Computed values

formula & symmetry & system & method & remark & net spin moment [μ_B/atom] & experimental value \\
\hline
InNi2Sn & P4/mmm & on the lattice of PdNi2Sn & PBEsol & - & 0.0 & - \\
trigonal Mn3HgSe2Te2 & P3m1, no. 156 & - & MS2 & not the ground state & 1.9 & - \\
rhombohedral VS2 & R3m, no. 160 & - & r²SCAN+D3(BJ)-ATM & - & 0.3 & - \\
HgMn3S2Te2 & R3m & on the lattice of HgZn3S2Te2 & PBEsol & - & 1.8 & - \\
Heusler MnCo2Si & - & - & WC & - & 1.2 & saturation moment per atom 1.23 μB (L2_1 Heusler) \\
orthorhombic CoIrGe2 & Pmc21, no. 26 & in the unit cell of RuIrGe2 & r²SCAN+rVV10 & - & 0.2 & - \\
tetragonal FeCo4Ge3 & P4/mmm, no. 123 & - & rev-vdW-DF2 & - & 0.8 & - \\
tetragonal BaLaV2O5 & P4/mmm, no. 123 & - & vdW-DF2 & - & 0.4 & - \\
Mn2AlB2 MAB phase & - & -1% [100] uniaxial strain & LDA & - & 0.1 & - \\
monoclinic Zr3Ir6FeCo2 & C2/m, no. 12 & - & optB88-vdW & not the ground state & 0.2 & - \\
tetragonal ScTiInAl & I4/mmm, no. 139 & - & WC & - & 0.3 & - \\
orthorhombic RhCu3 & Pmmm, no. 47 & in the unit cell of AuCu3 & r2SCAN & - & 0.2 & - \\
orthorhombic NiAgC4N4 & Cmcm, no. 63 & - & PBEsol+SOC & - & 0.0 & - \\
hexagonal W3TiC4 & P-6m2, no. 187 & - & WC & - & 0.1 & - \\
tetragonal TiVNi2Si4 & P4/mmm, no. 123 & - & PBEsol+SOC & - & 0.1 & - \\
monoclinic Mo2InGaO6 & Pm, no. 6 & - & optPBE-vdW & - & 0.4 & - \\
cubic Ti2NiAg & Fm-3m, no. 225 & in the unit cell of Sc2NiAg & HSE06 & - & 0.8 & - \\
Ti3RhCo2 & P4/mmm & - & r2SCAN & doubtful & 0.4 & - \\
MgMnC2O6 & R-3 & -1.5% biaxial strain in the (10-10) plane, other dimensions held & HSE06 & - & 0.5 & - \\
tetragonal CrPt5 & P4/mmm, no. 123 & - & r²SCAN+rVV10 & - & 0.4 & - \\
orthorhombic Cu2MnZrSe4 & Fmm2, no. 42 & - & optPBE-vdW & - & 0.0 & - \\
orthorhombic Sc2TiS4 & Cmmm, no. 65 & in the unit cell of Sc2HfS4 & PBEsol+SOC & - & 0.1 & - \\
orthorhombic VPd5 & Cmmm, no. 65 & - & HSE06 & - & 0.3 & - \\
rhombohedral NiZrO3 & R-3, no. 148 & under biaxial strain of +1.5% in the (10-10) plane, other dimensions fixed & r²SCAN+rVV10 & - & 0.4 & - \\